P substituting for Si in plane 4 (site 6, 4 Si neighbors) at the a-Ti0.50Si0.50/Si interface, wide sample 5 by HSE06+SOC -> E_seg (bulk → site) -0.55 eV, electron Schottky barrier shift ΔφBn -0.508 eV